Computed values

crystal & symmetry & case & method & calculated bandgap energy [eV] \\
\hline
F₆KNaTi & P312 & +3% biaxial strain in the (10-10) plane, other dimensions held & DD-RSH-CAM & 12.68 \\
Au₂Ni & I4/mmm & - & HSEsol & 0.00 \\